Calculated properties

| Compound | System | Functional | Remark | Result |
|---|---|---|---|---|
| single gas-phase pair of neutral Si and Ga atoms | lowest-lying state found, measured from the free-atom dissociation limit | scalar-relativistic r2SCAN | not checked against measurements | interaction energy (1.1 Å apart) 42.15 eV; interaction energy (1.2 Å apart) 27.88 eV; interaction energy (1.3 Å apart) 18.28 eV; interaction energy (1.4 Å apart) 11.64 eV; interaction energy (1.5 Å apart) 7.009 eV; interaction energy (1.6 Å apart) 3.805 eV |
| an isolated pair of neutral N and Ir atoms | lowest electronic state found, relative to the separate atoms | scalar-relativistic PBE0 | not checked against measurements; lacks spin-orbit coupling, which matters here | interaction energy (0.8 Å apart) 134.3 eV; interaction energy (0.9 Å apart) 73.13 eV; interaction energy (1 Å apart) 38.37 eV; interaction energy (1.1 Å apart) 18.19 eV; interaction energy (1.2 Å apart) 6.447 eV; interaction energy (1.3 Å apart) -0.172 eV |
| single gas-phase pair of neutral Be and Zr atoms | lowest-lying state found, measured from the free-atom dissociation limit | scalar-relativistic r2SCAN | not checked against measurements; r2SCAN's free Zr atom has a configuration that isn't the lowest in CCSD(T) | interaction energy (2.2 Å apart) -0.897 eV |
| single gas-phase pair of neutral Li and Au atoms | lowest-lying state found, measured from the free-atom dissociation limit | scalar-relativistic CCSD(T) | not checked against measurements | interaction energy (0.4 Å apart) 744.1 eV; interaction energy (0.45 Å apart) 533.3 eV; interaction energy (0.5 Å apart) 390.1 eV; interaction energy (0.6 Å apart) 220.7 eV; interaction energy (0.7 Å apart) 131.8 eV; interaction energy (0.8 Å apart) 81.17 eV |
| single gas-phase pair of neutral Ar and Ru atoms | lowest-lying state found, measured from the free-atom dissociation limit | scalar-relativistic CCSD(T) | not checked against measurements | interaction energy (0.7 Å apart) 501.2 eV; interaction energy (0.8 Å apart) 303.7 eV; interaction energy (0.9 Å apart) 183.9 eV; interaction energy (1 Å apart) 115.0 eV; interaction energy (1.1 Å apart) 74.12 eV; interaction energy (1.2 Å apart) 48.43 eV |
| single gas-phase pair of neutral S and Ba atoms | lowest-lying state found, measured from the free-atom dissociation limit | scalar-relativistic CCSD(T) | not checked against measurements | interaction energy (0.4 Å apart) 2894.4 eV; interaction energy (0.45 Å apart) 2107.0 eV; interaction energy (0.5 Å apart) 1581.7 eV; interaction energy (0.6 Å apart) 928.1 eV; interaction energy (0.7 Å apart) 561.9 eV; interaction energy (0.8 Å apart) 363.3 eV |
| single gas-phase pair of neutral K and Re atoms | lowest-lying state found, measured from the free-atom dissociation limit | scalar-relativistic MP2 | not checked against measurements | interaction energy (0.45 Å apart) 2644.1 eV; interaction energy (0.5 Å apart) 1898.4 eV; interaction energy (0.6 Å apart) 1049.0 eV; interaction energy (0.7 Å apart) 615.6 eV; interaction energy (0.8 Å apart) 369.0 eV; interaction energy (0.9 Å apart) 226.0 eV |
| single gas-phase pair of neutral Si and Tl atoms | lowest-lying state found, measured from the free-atom dissociation limit | scalar-relativistic LDA | not checked against measurements; lacks spin-orbit coupling, which matters here | interaction energy (1.6 Å apart) 8.511 eV; interaction energy (1.8 Å apart) 2.146 eV; interaction energy (2 Å apart) -0.622 eV; interaction energy (2.2 Å apart) -2.009 eV; interaction energy (2.4 Å apart) -2.626 eV |
| single gas-phase pair of neutral Rb and Re atoms | lowest-lying state found, measured from the free-atom dissociation limit | scalar-relativistic ωB97M-V | not checked against measurements | interaction energy (0.8 Å apart) 584.4 eV; interaction energy (0.9 Å apart) 363.2 eV; interaction energy (1 Å apart) 230.1 eV |
| single gas-phase pair of neutral B and Rh atoms | lowest-lying state found, measured from the free-atom dissociation limit | scalar-relativistic LDA | not checked against measurements | interaction energy (0.4 Å apart) 880.4 eV; interaction energy (0.45 Å apart) 633.9 eV; interaction energy (0.5 Å apart) 468.0 eV; interaction energy (0.6 Å apart) 266.9 eV; interaction energy (0.7 Å apart) 154.4 eV; interaction energy (0.8 Å apart) 86.98 eV |
| an isolated pair of neutral Mg and Hg atoms | lowest electronic state found, relative to the separate atoms | scalar-relativistic ωB97M-V | not checked against measurements | interaction energy (0.6 Å apart) 800.8 eV; interaction energy (0.7 Å apart) 476.7 eV; interaction energy (0.8 Å apart) 298.8 eV; interaction energy (0.9 Å apart) 193.2 eV; interaction energy (1 Å apart) 125.6 eV; interaction energy (1.1 Å apart) 82.34 eV |
| single gas-phase pair of neutral F and Mn atoms | lowest-lying state found, measured from the free-atom dissociation limit | scalar-relativistic ωB97M-V | not checked against measurements | interaction energy (0.9 Å apart) 48.75 eV; interaction energy (1 Å apart) 29.69 eV; interaction energy (1.1 Å apart) 16.93 eV; interaction energy (1.2 Å apart) 7.954 eV; interaction energy (1.3 Å apart) 2.448 eV; interaction energy (1.4 Å apart) -0.816 eV |
| single gas-phase pair of neutral S and V atoms | lowest-lying state found, measured from the free-atom dissociation limit | scalar-relativistic CCSD(T) | not checked against measurements; less sure, as one determinant describes the pair poorly | interaction energy (1.1 Å apart) 42.01 eV; interaction energy (1.2 Å apart) 26.53 eV |
| single gas-phase pair of neutral Zr and Ba atoms | lowest-lying state found, measured from the free-atom dissociation limit | scalar-relativistic r2SCAN | not checked against measurements | interaction energy (0.35 Å apart) 8507.2 eV; interaction energy (0.4 Å apart) 5843.8 eV; interaction energy (0.45 Å apart) 4200.6 eV; interaction energy (0.5 Å apart) 3120.7 eV; interaction energy (0.6 Å apart) 1792.7 eV; interaction energy (0.7 Å apart) 1044.8 eV |
| single gas-phase pair of neutral Tc and Pt atoms | lowest-lying state found, measured from the free-atom dissociation limit | scalar-relativistic LDA | not checked against measurements | interaction energy (0.4 Å apart) 7613.2 eV; interaction energy (0.45 Å apart) 5289.9 eV; interaction energy (0.5 Å apart) 3751.3 eV; interaction energy (0.6 Å apart) 2034.7 eV; interaction energy (0.7 Å apart) 1171.8 eV; interaction energy (0.8 Å apart) 684.7 eV |
| single gas-phase pair of neutral Br and Sr atoms | lowest-lying state found, measured from the free-atom dissociation limit | scalar-relativistic MP2 | not checked against measurements | interaction energy (2.4 Å apart) -3.187 eV |
| single gas-phase pair of neutral Ir and Hg atoms | lowest-lying state found, measured from the free-atom dissociation limit | scalar-relativistic Hartree-Fock | not checked against measurements; lacks spin-orbit coupling, which matters here | interaction energy (1.2 Å apart) 146.8 eV; interaction energy (1.3 Å apart) 97.26 eV; interaction energy (1.4 Å apart) 65.45 eV; interaction energy (1.5 Å apart) 44.30 eV; interaction energy (1.6 Å apart) 30.12 eV; interaction energy (1.8 Å apart) 13.78 eV |
| an isolated pair of neutral Ca and Co atoms | lowest electronic state found, relative to the separate atoms | scalar-relativistic CCSD(T) | not checked against measurements | interaction energy (1.1 Å apart) 36.43 eV; interaction energy (1.2 Å apart) 21.82 eV; interaction energy (1.3 Å apart) 12.80 eV; interaction energy (1.4 Å apart) 7.537 eV |
| an isolated pair of neutral O and Cs atoms | lowest electronic state found, relative to the separate atoms | scalar-relativistic r2SCAN | not checked against measurements | interaction energy (1.8 Å apart) -2.068 eV; interaction energy (2 Å apart) -3.051 eV |
| single gas-phase pair of neutral Ca and Cr atoms | lowest-lying state found, measured from the free-atom dissociation limit | scalar-relativistic PBE0 | not checked against measurements | interaction energy (0.5 Å apart) 936.9 eV; interaction energy (0.6 Å apart) 536.8 eV; interaction energy (0.7 Å apart) 295.7 eV; interaction energy (0.8 Å apart) 172.1 eV; interaction energy (0.9 Å apart) 109.9 eV; interaction energy (1 Å apart) 70.66 eV |
| single gas-phase pair of neutral Cr and Sr atoms | lowest-lying state found, measured from the free-atom dissociation limit | scalar-relativistic Hartree-Fock | not checked against measurements | interaction energy (0.6 Å apart) 879.5 eV; interaction energy (0.7 Å apart) 526.0 eV; interaction energy (0.8 Å apart) 317.9 eV; interaction energy (0.9 Å apart) 196.5 eV; interaction energy (1 Å apart) 127.0 eV; interaction energy (1.1 Å apart) 83.84 eV |
| single gas-phase pair of neutral Ca and Pb atoms | lowest-lying state found, measured from the free-atom dissociation limit | scalar-relativistic Hartree-Fock | not checked against measurements | interaction energy (0.7 Å apart) 759.3 eV; interaction energy (0.8 Å apart) 464.8 eV; interaction energy (0.9 Å apart) 298.1 eV |
| single gas-phase pair of neutral O and Ti atoms | lowest-lying state found, measured from the free-atom dissociation limit | scalar-relativistic MP2 | not checked against measurements | interaction energy (0.9 Å apart) 34.65 eV; interaction energy (1 Å apart) 17.57 eV; interaction energy (1.1 Å apart) 7.199 eV; interaction energy (1.2 Å apart) 0.570 eV; interaction energy (1.3 Å apart) -3.600 eV; interaction energy (1.4 Å apart) -5.995 eV |
| single gas-phase pair of neutral Y and Ta atoms | lowest-lying state found, measured from the free-atom dissociation limit | scalar-relativistic CCSD(T) | not checked against measurements; lacks spin-orbit coupling, which matters here | interaction energy (1.8 Å apart) 3.688 eV; interaction energy (2 Å apart) -0.012 eV |